Simulation summary

We ran PET-MAD-S 1.6 (machine-learned potential) on tetragonal Hf3TiC4 (space group P4/mmm) and found that its mean atomic volume is 12.0 Å3/atom.
We ran r2SCAN on WMo (space group Cmmm) (+2.4% biaxial strain in the (100) plane) (remark: without LO-TO splitting) and found that its highest optical phonon frequency at Γ is 221 cm^-1.
When a two-dimensional (2D) nanosheet of YLuCl6 (in-plane strain: +1.5%, biaxial) is calculated with PBEsol, the VBM depth below vacuum is 8.31 eV.
When monoclinic HfTi3O8 (space group P2/m) is calculated with HSE06, the calculated band gap E_g is 3.51 eV.
We ran PBE on orthorhombic HfSnGe2O8 (space group Cmmm) and found that its reciprocal of the direction-averaged inverse hole effective mass is 1.627 m_e.
We ran PBE on cubic strontium fluoride (biaxial ε_∥ = -0.5%, (110) plane) and found that its ΔE vs. the undeformed cell is 0.293 meV atom⁻¹ and its half-trace of the in-plane stress tensor (compression negative) is -0.543 GPa.
When monoclinic InGa2AlO6 (space group Cm) (-2% strain applied along the [001] axis) is calculated with PBE, the a is 12.71 Å, the b-axis lattice constant is 3.133 Å, the lattice constant c is 5.865 Å, the density is 5.495 g/cm^3, the average nearest-neighbour interatomic distance is 1.895 Å and the distance from gallium to the closest atom in its first coordination shell is 1.837 Å.
When hexagonal tin monosulfide (space group P63mc) is calculated with HSE06, the calculated band gap E_g is 0.00 eV. In experiments on SnS (Pnma), the band gap is 1.08 eV (300 K, optical absorption).
We ran MACE-MPA-0 (machine-learned potential) on hexagonal In2MgPb (space group P63/mmc) and found that its lowest optical-branch frequency at the BZ center (negative for an imaginary mode) is -60.45 cm^-1.
We ran PBE on LaCrIr (space group P21) and found that its maximum local spin moment is 2.330 μ_B.
When tetragonal hafnium titanate (space group I-4m2) (biaxial ε_∥ = -1.2%, (001) plane) is calculated with r2SCAN, the effective mass of electrons is 0.87 m_e.
We ran PBE0@PBE on BiSeCl (space group Pnma) (at 3 GPa) (remark: doubtful: the cell's symmetry or starting geometry may have kept it from a lower structure) and found that its calculated minimum direct band gap is 3.167 eV.
When rhombohedral germanium monosulfide (space group R3m) is calculated with PET-MAD-S 1.6 (machine-learned potential) (remark: doubtful: it includes the strain energy of another functional's geometry), the energy difference ΔE vs. the rock salt (B1) structure is -22.30 meV atom⁻¹.
We ran HSE06 on hexagonal Li3P (space group P63/mmc) and found that its calculated band gap E_g is 1.38 eV.
We ran PBE+U on Ca4Cr6WO16 (space group C2) and found that its a is 13.09 Å, its b-axis lattice constant is 10.44 Å, its lattice constant c is 9.283 Å and its conventional-cell β is 134.1 °.
When hexagonal TaNbN2 (space group P-6m2) is calculated with PBE, the formation energy per atom is -1.16 eV per atom.
When a two-dimensional (2D) nanosheet of Sb2SeTe2 (uniaxial Δa/a_0 = +1%, with a the shortest lattice vector) is calculated with MACE-MPA-0 (machine-learned potential), the lowest optical-branch frequency at the BZ center (negative for an imaginary mode) is 49.00 cm^-1.
When cubic ruthenium monosilicide (space group F-43m) is calculated with PET-OMAD-S (machine-learned potential), the mean atomic volume is 18.1 Å3/atom.
We ran PET-MAD-S 1.6 (machine-learned potential) on orthorhombic PbTiO4 (space group Cmmm) (biaxial ε_∥ = +2.4%, (001) plane) and found that its mean atomic volume is 12.5 Å3/atom.
We ran MEAM (force field) on monoclinic MnFe2 (space group C2/m) (remark: doubtful) and found that its G_Hill is 40.91 GPa, its isotropic Young's modulus in the Voigt–Reuss–Hill (VRH) scheme is 113.1 GPa, its ν_VRH is 0.382, its aggregate compressional wave velocity V_P is 5.274 km/s, its polycrystalline shear wave velocity is 2.305 km/s and its elastic-constant Debye temperature T_D is 338.7 K.
We ran HSE06@PBE on InGaO3 (space group R3c) and found that its calculated band gap E_g is 3.29 eV. In the lab, InGaO3 (β-Ga2O3 type, C2/m) shows a band gap of 3.3 eV (approximate).
We ran optB86b-vdW on trigonal SnZn2O3 (space group P3m1) (remark: doubtful: it includes the strain energy of another functional's geometry) and found that its formation energy per atom is -1.38 eV per atom.
When Ti3CoPd2Ge3 (space group Amm2) (+1% uniaxial strain along [100]) is calculated with MACE-MPA-0 (machine-learned potential), the ΔE vs. the undeformed cell is 0.527 meV atom⁻¹ and the applied uniaxial stress (σ > 0 for tension) is 1.147 GPa.
When orthorhombic LiMnCO4 (space group Pnma) is calculated with PBE+U, the mean atomic volume is 11.9 Å3/atom.